At the HISS level, In on the Sn site in Ge4Sn (C2/m, #12) (1 in every 6 substituted) shows an average DOS within approximately ±0.4 eV of the Fermi level of 0.061 states/eV per atom.
According to vdW-DF3-opt1, a (100)-oriented AsCuOPd surface (P4/nmm, #129) (7.8 Å thick film) (remark: doubtful: it includes the strain energy of another functional's geometry) has an E_surf of 0.77 J m-2.
At the HISS level, Ga3Hf4SiTa4 (P2, #3) shows a calculated electronic band gap of 0.00 eV.
At the r²SCAN level, a (101)-oriented BaCa surface (P4/nmm, #129) (8.3 Å thick film) shows an average DOS within approximately ±0.2 eV of the Fermi level of 1.534 states/eV per atom.
According to r2SCAN+rVV10, a neutral Ti vacancy (site 1 of 2) in Zr2Ti2CrN5 (R3m) (40-atom cell) has an average DOS within approximately ±0.4 eV of the Fermi level of 0.292 states/eV per atom, a spin polarization P close to the Fermi level of -5.66 %, a net spin magnetic moment per cell of 10.38 Bohr magnetons and a largest local spin magnetic moment μ_spin of 2.479 Bohr magnetons.
At the TASK level, Cl on the S site in a sheet of Mo2SSe2Te (1 in every 6 substituted) (remark: doubtful) shows an E_vac − E_F of 3.93 eV.
According to HSE, a neutral Cl interstitial in CsClF2 (C2/m) (32-atom cell) has a calculated largest E_g near the Fermi energy of 2.836 eV, a calculated HOMO-LUMO gap of 2.487 eV, a net spin magnetic moment per cell of 1 Bohr magnetons and a largest local spin magnetic moment μ_spin of 0.578 Bohr magnetons.
At the r2SCAN+rVV10 level, the (110) surface of Cd2SeTe (Pmc21) (11.5 Å film) shows an E_vac − E_CBM of 4.18 eV.
According to r²SCAN, Al2CaO6Si (Cc, #9) has a lattice parameter a of 9.631 Å, a length of lattice vector b of 8.631 Å and a lattice constant c of 5.268 Å.
At the HSE12 level, a (11-20) thin film of AgNiPt2 (thickness ≈ 8 Å) shows a net magnetization of 0.52 μB/atom.
According to r2SCAN+SOC, AuI7Pb2 (P-1, #2) (remark: doubtful) has a CBM effective mass of 0.79 m_0.
According to vdW-DF-C09, a (100)-oriented Cd2Hg2MgTe5 surface (Imm2, #44) (9.2 Å thick film) has an ionization potential of 5.30 eV.